Simulation summary

Task: estimate the r²SCAN result for interstitial N in beta-Si3N4 [P63/m] (charge -1, C1 symmetry, local vibrational mode: the 2nd highest of 2 found about its light atoms, mostly of atoms other than the defect's N, in a phonon gap) (remark: its lab check passed, but had no case like this; the structure may be metastable in r2SCAN; the defect has a further local mode, which wasn't calculated; may lie within the host's longitudinal optical band).
Answer: isotope shift of the harmonic wavenumber (¹⁵N in place of ¹⁴N at the defect's N) -1.1 cm-1

Task: estimate the r²SCAN result for an O atom (bonded to 2 Ga and 1 Zn; 3.20 Å from the defect) at interstitial H (charge +1; as a hydroxyl; nearest metals Ga at 2.3 Å, Ga at 2.4 Å, Zn at 2.4 Å, Ga at 2.7 Å and Ga at 2.8 Å) in amorphous Ga-Zn oxide (Ga:Zn = 5:1) (remark: such values missed their lab check; a learned potential made the glass).
Answer: quadrupole coupling C_Q of ¹⁷O 5.55 MHz and field-gradient asymmetry η 0.75

Q: What does r2SCAN ΔSCF on r2SCAN+rVV10 geometries give for a C atom (bonded to H and 2 C) of intact adsorbed acetylacetone (enol) on bare monoclinic HfO2(001) (coverage 0.95 per nm²) (remark: its lab check passed, but had no case like this; the surface is metastable, as it has a lower form; at best metastable, as a reacted form is lower; a bond of the surface opens)?
A: The core-level C 1s binding energy (from the vacuum level of the adsorbate-free surface, calibrated to one measured line) is 289.41 eV.

Q: What does r²SCAN give for an O atom (neighbours Zn at 1.94 Å (which has 3 O), Zn at 2.00 Å (4 O), Zn at 2.00 Å (4 O), Zn at 2.09 Å (4 O); 2.35 Å from the defect) at an O vacancy (charge +2; the missing O was bonded to 4 Zn; nearest metals Zn at 2.0 Å, Zn at 2.4 Å, Zn at 2.4 Å, Zn at 2.5 Å and Zn at 3.2 Å) in amorphous indium zinc oxide with an atomic In:Zn ratio of 1:5 (remark: such values missed their lab check; a learned potential made the glass; includes a lasting rearrangement of the glass)?
A: The quadrupole coupling C_Q of ¹⁷O is 2.53 MHz and the field-gradient asymmetry η is 0.67.

Task: estimate the HSE06 on r2SCAN geometries result for an O atom (bonded to 2 In and 2 Zn; 3.63 Å from the defect) at an O vacancy (charge +2; the missing O was bonded to 1 In, 1 Ga and 2 Zn; nearest metals Zn at 2.1 Å, Zn at 2.2 Å, In at 2.4 Å, Ga at 2.5 Å and In at 3.0 Å) in amorphous oxide with a metal composition of In:Ga:Zn = 2:1:3 (remark: such values missed their lab check; a learned potential made the glass).
Answer: quadrupole coupling C_Q of ¹⁷O -3.42 MHz

Task: estimate the LAK on r2SCAN geometries result for an O atom (bonded to 3 In; 3.18 Å from the defect) at an O vacancy holding two H (charge +2; as one H on metal and a hydroxyl; the missing O was bonded to 4 In; nearest metals In at 2.0 Å, In at 2.1 Å, In at 2.7 Å, In at 2.8 Å and In at 3.8 Å) in In$_{2}$O$_{3}$ (amorphous) (remark: such values missed their lab check; a learned potential made the glass).
Answer: quadrupole coupling C_Q of ¹⁷O 4.82 MHz

Task: estimate the r2SCAN+rVV10 result for Hf$_{0.5}$Zr$_{0.5}$O$_{2}$ in the tetragonal P42/nmc structure with Ga replacing 6.25% of the cations, charge-balanced by vacancies on 1.56% of the O sites (epitaxially strained to the (111) plane of the polar phase at -3% biaxial strain, in its own lowest-energy orientation, single Hf$_{15}$Zr$_{15}$Ga$_{2}$O$_{63}$ SQS) (remark: not checked against measurements; the tetragonal cell is distorted, and is tetragonal only on average).
Answer: calculated band gap (counting any defect levels) 4.52 eV

Task: estimate the optB88-vdW//rev-vdW-DF2 result for the reaction Ru(cymene)(chd)(g) + 32 H2O(g) → Ru(s) + 16 CO2(g) + 43 H2(g) (chd: 1,3-cyclohexadiene, cymene: p-cymene) (remark: this method missed its lab check, putting depositions too far uphill).
Answer: electronic reaction energy 14.12 eV, reaction free energy with each gas at 1 bar (200 °C) -6.96 eV, reaction free energy with each gas at 1 bar (300 °C) -9.76 eV and reaction free energy with each gas at 1 bar (400 °C) -12.67 eV

Task: estimate the PBEsol result for tetragonal (P42/nmc) ZrO2 with N on 6.25% of the anion sites and compensating vacancies on 3.12% of the O sites (stress-free, Zr32O58N4 cell) (remark: the same calculation in r2SCAN+rVV10 missed its lab check).
Answer: mean static permittivity (at fixed strain) 46.0, lowest principal static permittivity (at fixed strain) 23.1, middle principal static permittivity (at fixed strain) 52.3 and highest principal static permittivity (at fixed strain) 62.5

Q: What does harmonic transition-state theory on r2SCAN+rVV10//rev-vdW-DF2 give for Al(CH$_{3}$)Cl$_{2}$* → Al(CH$_{3}$)Cl* + Cl* on Ni(111) (remark: the same calculation in rev-vdW-DF2 missed its lab check on barriers)?
A: The log10 of the backward rate constant in s⁻¹ (300 °C, per site at unit coverages) is 10.6 and the log10 of the reaction probability per collision from the gas (300 °C) is 0.0.

Q: What does RPBE//r2SCAN+rVV10 give for the reaction H(g) → H(surface) on clean Mo(110) surface after uptake of 4.8 H atoms/nm² (in-plane supercell area: 0.84 nm2) (remark: r2SCAN+rVV10 missed its lab check)?
A: The mean reaction energy (from zero up to this coverage) is -2.88 eV.

Q: What does rev-vdW-DF2 give for the bond scission step SiH$_{3}$N(C(CH$_{3}$)(NCH$_{3}$))(CH$_{3}$)* → SiH$_{2}$N(C(CH$_{3}$)(NCH$_{3}$))(CH$_{3}$)* + H* on the Si termination of NiSi$_{2}$(111) (remark: this method missed its lab check; it probably has a faster way to split)?
A: The activation barrier from the adsorbed reactant is 0.17 eV and the energy of the transition state relative to the gas-phase reactant is -0.92 eV.

Task: estimate the HSE06 on r2SCAN geometries result for BAs [F-43m, no. 216] (tensile axis ∥ [110], all other σ$_{ij}$ = 0) (remark: the same calculation in r2SCAN missed its lab check).
Answer: ideal tensile strength (estimated at r2SCAN's peak strain) 38.1 GPa

Task: estimate the r2SCAN+rVV10 result for a short-circuited Mo(110)/Hf$_{0.5}$Zr$_{0.5}$O$_{2}$(001)/Mo(110) capacitor with a polar Pca2_1 film (film: ordered alloy of 8 cation planes, biaxial strain: +2%, electrodes: bcc Mo strained to the film, interfaces: abrupt, single domain, P reference: cubic fluorite) (remark: not checked against measurements).
Answer: out-of-plane electric field in the film (negative if it opposes the polarization) -0.6 MV/cm

Task: estimate the r²SCAN result for a Zn atom (bonded to 4 O; 3.55 Å from the defect) at an O vacancy holding two H (charge 0; as two H on metals; the missing O was bonded to 2 Ga and 1 Zn; nearest metals Zn at 1.7 Å, Ga at 2.0 Å, Ga at 2.7 Å, Zn at 2.8 Å and Zn at 3.5 Å) in low-density non-crystalline InGaZnO$_{4}$ (mass density 5.24 g/cm³) (remark: not checked against measurements; a learned potential made the glass; includes a lasting rearrangement of the glass; with the core hole its sign may differ).
Answer: initial-state Zn 1s binding-energy shift (relative to its element's mean in the defect-free film) 0.18 eV and initial-state Zn 1s binding-energy shift (relative to the same atom without the defect) 0.23 eV

Task: estimate the r2SCAN-D4/SMD//B3LYP-D4 result for the Si-C bond-breaking step in the wet etch of SiF$_{3}$-CH$_{3}$ (low-k organosilicate glass cluster model) by aqueous F⁻ with NH$_{4}$⁺ (associative alternative to the most favorable pathway found, 1 M etchant as a preformed complex, 3 added explicit waters) (remark: this method missed its lab check).
Answer: Gibbs energy barrier at 25 °C (largest rise from the reactants or any minimum reached first) 118.6 kJ/mol

Task: estimate the DLPNO-CCSD(T)/CBS//B3LYP-D4 plus ωB97M-V/SMD solvation with no outer waters and a literature proton hydration energy result for the aqueous equilibrium [Ta(C2O4)(OH)3(H2O)] ⇌ [Ta(C2O4)(OH)4]⁻ + H⁺ (ligand, in any protonation state: oxalate) (remark: the same calculation in ωB97M-V/SMD missed its lab check; the method's mean absolute error on like measurements is 4.4 log units).
Answer: pKa at 25 °C 2.5

Task: estimate the scalar-relativistic r2SCAN result for a free pair of neutral lithium and manganese atoms (CM-frame energies, classical scattering off the repulsive wall of the lowest electronic state found) (remark: not checked against measurements).
Answer: momentum-transfer cross section (at 100 eV) 1.49 Å², momentum-transfer cross section (at 300 eV) 0.735 Å², momentum-transfer cross section (at 1000 eV) 0.298 Å² and momentum-transfer cross section (at 3000 eV) 0.111 Å²

Q: What does HSE06 on r2SCAN+rVV10 geometries give for Li-site Ca at the (11-20) 180° domain boundary in R3c LiNbO$_{3}$ (Y wall, q = +1, defect at rhombohedral fractional coordinates (0.25, 0.25, 0.25) of the non-polar parent, wall area per defect 82 Å²) (remark: not checked against measurements; uncorrected for its images' field, which can attract the wall)?
A: The barrier for the wall to step through the defect (easier direction) is 0.109 eV, the barrier for the wall to step through the defect (harder direction) is 0.140 eV, the highest overall climb for the wall to pass the defect (easier direction) is 0.249 eV and the highest overall climb for the wall to pass the defect (harder direction) is 0.251 eV.

Q: What does harmonic transition-state theory on r2SCAN+rVV10//rev-vdW-DF2 give for the reaction Ru(cyclo[CCHCHCHCHCH])(chd)* → Ru(chd)* + cyclo[CCHCHCHCHCH]* on Al-terminated RuAl(100) (chd: 1,3-cyclohexadiene) (remark: the same calculation in rev-vdW-DF2 missed its lab check on barriers; the saddle has no imaginary mode on a rigid slab)?
A: The log10 of the forward rate constant in s⁻¹ (200 °C) is 2.3, the log10 of the forward rate constant in s⁻¹ (300 °C) is 4.1, the log10 of the forward rate constant in s⁻¹ (400 °C) is 5.4 and the log10 of the backward rate constant in s⁻¹ (300 °C, per site at unit coverages) is 6.0.

Q: What does rev-vdW-DF2 give for chlorine replacing one silicon atom in the topmost atomic plane of the cobalt/silicon-terminated (100) surface of CoSi (relaxed Cl position: off-site) (remark: this method missed its lab check on pure metals; the clean slab may be magnetic)?
A: The substitution energy (Cl taken from gaseous HCl minus ½ H2, Si returned to solid Si) is 0.39 eV.

Task: estimate the HSE06 at r2SCAN's lattice result for the carbon-gallium pair (C$_{Si}$–Ga$_{Si}$) in α-quartz SiO$_{2}$ (charge -1, C1 symmetry, local vibrational mode: the 2nd highest of 5, in a phonon gap) (remark: its lab check passed, but had no case like this).
Answer: harmonic wavenumber 1014 cm-1

Q: What does optB88-vdW on rev-vdW-DF2 geometries give for an ordered monolayer of the carboxylic acid C19H38O2 (R-COOH → RCOO* + ½ H2, R = octadecyl) on pristine (100) facet of Cu (packing density 3.94 molecules/nm², 1 per supercell) (remark: this kind of calculation missed its lab check; such changes were mostly too negative; noisy by about 0.05 eV)?
A: The change in work function on coating is -0.83 eV.

Task: estimate the transition-state theory on CCSD(T)//PBE0-D3(BJ) result for the gas-phase reaction SiMe3(NEt2) → SiHMe3 + EtN=CHMe (remark: not checked against measurements).
Answer: log10 of the high-pressure rate constant in s⁻¹ (200 °C) -24.6, log10 of the high-pressure rate constant in s⁻¹ (300 °C) -18.0 and log10 of the high-pressure rate constant in s⁻¹ (400 °C) -13.4

Task: estimate the PBE0-D3(BJ) result for the gas-phase reaction Co(MeCp)(chd) + H2 → CoH(chd) + MeCpH (chd: 1,3-cyclohexadiene) (remark: not checked against measurements; the products need a change of spin; oxidative addition wasn't searched).
Answer: activation enthalpy at 298 K (one step, from separated reactants) 192.5 kJ/mol and activation entropy at 298 K and 1 bar (one step, from separated reactants) -119 J/(mol K)

Q: What does HSE06 on r2SCAN+rVV10 geometries give for vacancy-compensated Mg-doped Pca2₁ Hf$_{0.5}$Zr$_{0.5}$O$_{2}$, Mg on 3.12% of cation sites and vacancies on 1.56% of O sites ((111)-oriented film at -3% epitaxial strain, biaxial, one Zr$_{16}$Hf$_{15}$MgO$_{63}$ special quasirandom structure, uniform switching through the t-phase) (remark: not checked against measurements; the tetragonal structure is no minimum here, so the path may pass by others)?
A: The switching barrier is 22.2 meV per formula unit.

Task: estimate the r2SCAN+rVV10 result for antipolar orthorhombic HfO$_{2}$ (Pbca) with 3.12 cat.% Gd, 3.12 cat.% Sc and charge-compensating oxygen vacancies (1.56% of O sites) (fully relaxed, single Hf$_{30}$GdScO$_{63}$ SQS).
Answer: mean Bader charge of Gd 2.21 e, mean Bader charge of Hf 2.73 e, mean Bader charge of Sc 2.14 e and mean Bader charge of O -1.37 e

Task: estimate the r2SCAN+rVV10//rev-vdW-DF2 result for the decomposition of surface-bound SiH(CH$_{3}$)$_{3}$ to surface-bound Si(CH$_{3}$)$_{3}$ and H on Ir(111) with 11.6 coadsorbed F atoms per nm² (periodic surface cell of 1.03 square nanometres) (remark: the same calculation in rev-vdW-DF2 missed its lab check on clean surfaces' barriers; the clean surface's value is doubtful; it binds differently on the clean surface; the top lies below the separated reactants or products).
Answer: energy of the transition state less that on the clean surface, both relative to the gas -2.37 eV

Task: estimate the PW6B95-D3(BJ)//ωB97X-D3(BJ) result for the InF$_{2}$···SiCl$_{3}$F product complex formed by gas-phase abstraction from InF$_{3}$ by SiCl$_{3}$ (spin multiplicity 2) (remark: not checked against measurements).
Answer: enthalpy at 298 K relative to the separated reactants -241.7 kJ/mol

Task: estimate the harmonic transition-state theory on optB88-vdW//rev-vdW-DF2 result for the reaction cyclo[CCHCHCHCH]* → CHCHCHCHC* on Al/Ni-terminated NiAl(110) (remark: the same calculation in rev-vdW-DF2 missed its lab check on barriers).
Answer: log10 of the forward rate constant in s⁻¹ (200 °C) 0.7, log10 of the forward rate constant in s⁻¹ (300 °C) 2.8, log10 of the forward rate constant in s⁻¹ (400 °C) 4.3 and log10 of the backward rate constant in s⁻¹ (300 °C) 4.6

Q: What does HSE06 give for one H sitting in an O vacancy of amorphous Ga-Zn oxide having Ga:Zn = 1:5 (mean over the 5 sites having 1 Ga and 2 Zn as neighbours) (remark: a learned potential made the glass; not checked against measurements)?
A: The reaction energy per H of filling the vacancy from H2 gas (negative if favourable) (charge 0 when empty and +1 when filled, Fermi level at the conduction band minimum) is -0.24 eV and the reaction energy per H of filling the vacancy from H2 gas (negative if favourable) (charge +2 when empty and +1 when filled, Fermi level at the conduction band minimum) is -0.93 eV.

Task: estimate the r2SCAN on r2SCAN+rVV10 geometries result for a free-standing (001) film of 8 cation layers cut from polar orthorhombic (Pca21) ZrO2 (polar axis c, in-plane lattice relaxed, with areas as cut, bare, faces named by its polarization as cut) (remark: not checked against measurements).
Answer: energy of the crystal that it was cut from relative to the bulk monoclinic (P21/c) phase 50.0 meV per cation